Simulation summary

interstitial O near the SiO2 interfaces with the +c and −c polar faces of 4H-SiC (interface model 3) (0.7 Å into the amorphous SiO2 from interface 1, the Si face, (0001), of 4H-SiC against SiO2, bonded to 1 C + 1 Si at charge +2, bonded to 2 Si at charge -2) was studied in HSE06 (remark: one site in one model; this method missed its lab check), where its U_eff = E(q+1) + E(q−1) − 2E(q) at q = +1 equals -0.33 eV. Within LAK on r2SCAN geometries, an O atom (bonded to 4 Zn; 3.41 Å from the defect) at interstitial H (charge +1; as a hydroxyl; nearest metals Zn at 2.3 Å, Zn at 2.3 Å, Zn at 2.6 Å, Zn at 2.9 Å and In at 3.0 Å) in amorphous In-Zn oxide (In:Zn = 1:1) (remark: such values missed their lab check; a learned potential made the glass) is found to have a ¹⁷O QCC (C_Q) of 1.83 MHz. Within PBEsol on rescaled r2SCAN geometries, a suspended (01-11)-oriented film, 0.47 nm in thickness, of ditantalum nitride (space group P-3m1, no. 164) (6 atomic layers, both faces Ta-terminated and cut 0.18 Å above the next N layer, 300 K, current along [2-1-10]) (remark: not checked against measurements; very sensitive to the Fermi level) is found to have a ballistic conductance per unit width at E − EF = -0.2 eV of 2.73 G₀/nm, a ballistic conductance per unit width at E − EF = -0.1 eV of 2.97 G₀/nm, a ballistic conductance per unit width at E − EF = +0.1 eV of 4.20 G₀/nm and a ballistic conductance per unit width at E − EF = +0.2 eV of 4.70 G₀/nm. Within DD-PBE0, amorphous indium zinc oxide (1:3 In:Zn) with one O replaced by Cl (mean over sites) (remark: a learned potential made the glass; not checked against measurements; some sites trap no further electrons; some of its traps are shallow in r2SCAN, and may ionise in a larger cell) is found to have a transition level ε(1+/1-) measured down from the CBM of -1.03 eV. The reaction OH* + phenol → OPh* + H2O (surface group's replacement) on hydroxylated β-Ga2O3(010), with 5.8 terminal OH and 5.8 bridging OH per nm² (1.37 nm² cell) was studied in HSE06-D3(BJ)//r2SCAN+rVV10 (remark: not checked against measurements; the barrier may be largely the molecule's release from another site), where its surface reaction barrier from the adsorbed reactant, E_act equals 0.59 eV, its ETS relative to separated reactants equals -0.45 eV, its reverse reaction barrier relative to the adsorbed product state equals 0.20 eV and its energetic span of the reaction path, desorption included (largest rise from any state to a later one) equals 0.77 eV. B substituting for Si at the Si core of a 90° Shockley partial in silicon carbide (space group F-43m, no. 216) (Burgers vector 1/6⟨112⟩, line along ⟨110⟩, glide plane (111), core structure: glide set, with the double-period reconstruction, one defect per 12.3 Å of line) was studied in HSE06 on r2SCAN geometries (remark: the same calculation in r2SCAN missed its lab check in Si), where its defect–dislocation binding energy at midgap EF, q = +1 at the core and q = -1 in the bulk, positive for attraction equals 2.05 eV, its segregation energy to the dislocation for charge state +1, sign chosen so that positive means attraction equals 4.06 eV, its segregation energy to the dislocation for charge state 0, sign chosen so that positive means attraction equals 2.05 eV and its segregation energy to the dislocation for charge state -1, sign chosen so that positive means attraction equals 0.67 eV. Within HSE06-D3(BJ)//r2SCAN+rVV10, the reaction O-SiH2(NHtBu)* + N2O → O-SiH(NHtBu)(OH)* + N2 (oxidant's insertion; following O-H* + SiH2(NHtBu)2 → O-SiH2(NHtBu)* + tBuNH2; the grafted Si is bonded to one O of the surface) on α-cristobalite SiO2(101) with 4.9 single silanols per nm² (1.63 nm² cell) is found to have a calculated band gap of the thin slab before the reaction step (surface states included) of 6.10 eV, a highest occupied level of the slab relative to the vacuum level before the reaction of -7.13 eV, a slab LUMO energy relative to vacuum before the reaction step of -1.03 eV, a calculated HOMO–LUMO gap of the thin slab at the TS (including surface states) of 3.64 eV, a calculated gap between the highest occupied and lowest unoccupied levels of the reacted thin slab (surface states included, any gaseous product removed) of 6.20 eV and an energy of the slab's highest occupied state with respect to vacuum after reaction and desorption of any gaseous byproduct of -7.26 eV. Within B2GP-PLYP-D3(BJ)//ωB97X-D3(BJ), the gas-phase dissociative electron attachment e⁻ + Te(NH2)(NHtBu) → Te(NHtBu) + NH2⁻ (remark: not checked against measurements) is found to have a reaction threshold energy from thermochemistry at 0 K of 1.54 eV. Within r2SCAN on PBEsol geometries, randomly placed Sn atoms on Mo sites in Mo (space group Im-3m) (3.0 per 100 lattice sites) is found to have a g(EF), electronic density of states per atom at the Fermi level of 0.52 states/(eV atom). One impact of a neutral 15 eV Ar atom on (100) face of Si0.5Ge0.5 with a dimer reconstruction of 2×1 periodicity and one chemisorbed chlorine per dimer atom (incident along the normal, on a line that passes 0.53 Å from Cl 2.0 Å above the top and 1.22 Å from Ge at the top, slab at 0 K, depths below the host's highest atom, negative above it) was studied in r2SCAN molecular dynamics (remark: one trajectory, not a mean), where its depth of the incident particle at 1.3 fs equals -5.68 Å, its depth of the incident particle at 8.9 fs equals -5.03 Å, its depth of the incident particle at 16.6 fs equals -4.38 Å, its depth of the incident particle at 25 fs equals -3.74 Å, its depth of the incident particle at 29.2 fs equals -3.50 Å and its depth of the incident particle at 41.7 fs equals -3.21 Å. The removal of one surface atom as AlCl3(g) on AlN (10-10) surface, bare before adsorption, with 8.6 × 10¹⁴ Cl atoms/cm² adsorbed (0.93 nm² cell) was studied in r2SCAN+rVV10 (remark: not checked against measurements; a rebuilt layer, which a real surface needn't reach; an upper bound), where its removal energy at the easiest site found, with any ligands taken from the surface equals 3.70 eV. Within HSE06 ΔSCF on r2SCAN+rVV10 geometries, a C atom (in a molecule with no bond to the surface; bonded to 3 H and C) of intact adsorbed EtCOOH on OH/H-terminated Si(100)-(2×1) (one of each per dimer, all OH on the same side of the dimer row) (coverage 0.85 per nm²) (remark: not checked against measurements; the surface is metastable, as it has a lower form; at best metastable, as a reacted form is lower) is found to have a core-level C 1s binding-energy shift relative to C bonded to 3 H and C in gaseous EtCOOH of -1.00 eV.